- MgLa3 (space group Pm-3m): PBE calculated bandgap 0.0 eV